Simulation summary

compound & symmetry & case & observed & method & computed energy band gap [eV] \\
\hline
MgHgSn2As3P & P1 & - & - & LAK & 0.62 \\
rocksalt magnesium selenide & #225 & at a pressure of 4.5 GPa & MgSe (zincblende, F-43m) at ambient pressure: band gap 4.0 eV & PBE0 & 3.49 \\